Calculated properties

compound, space group, functional, result
Fe2MnGe, F-43m, r2SCAN, minimum Fe–Ge interatomic distance 2.54 Å; minimum Fe–Mn interatomic distance 2.54 Å
triclinic K2Fe2Br7, P-1, r²SCAN+U+rVV10, minimum Fe–Br interatomic distance 2.34 Å; minimum K–Br interatomic distance 3.22 Å